Within DFT-r2SCAN, Pd2 Zr1 (Fmmm) is found to have a lattice constant a of 4.868 Å, a lattice constant b of 4.870 Å, a lattice constant c of 8.690 Å, a density of 9.803 g/cm³, a mean distance to the nearest neighbour of 2.814 Å and a mean distance from Zr to its 10 nearest neighbours of 2.838 Å.
Br3 Cs1 In1 (Imm2) (-1.5% biaxial strain in the (001) plane) was studied in DFT-r2SCAN (remark: without LO-TO splitting), where its top optical phonon equals 232 cm-1.
RbPbSbBr5Cl (P1) was studied in DFT-HSE06, where its energy of formation equals -1.14 eV/atom.
BaPtZnGe2 (I-4m2) was studied in DFT (LDA), where its calculated band gap equals 0.00 eV.
Bi2 Mn2 Sr1 (P-3m1) was studied in DFT-HSE06 (remark: not the ground state), where its lowest optical phonon at the zone centre (negative if imaginary) equals 48.40 cm⁻¹.
Ba2 Si1 Sn1 Zn2 (P-6m2) was studied in DFT-HSE06 (remark: without LO-TO splitting), where its top optical phonon equals 223 cm-1.
Within DFT-r2SCAN, C4 Mo1 Ta2 V1 (R3m) is found to have a calculated band gap of 0.00 eV.
Au1 O2 Sc1 (P63/mmc) (+0.5% biaxial strain in the (0001) plane) was studied in DFT-PBEsol, where its hole mass (harmonic mean over directions) equals 0.622 m_e, its energy relative to the unstrained cell equals 0.376 meV/atom and its mean in-plane stress, positive in tension equals 1.055 GPa.